crystal	symmetry	case	functional	remark	ω_max(Γ) [cm⁻¹]
Au6PdLi	I4/mmm, no. 139	-	DFT-PBEsol	without LO-TO splitting	353
Ru2Ni2Sr2Si3Ge	C2, no. 5	+1.5% biaxial strain in the (001) plane	PET-OMat-S (machine-learned potential)	without LO-TO splitting	400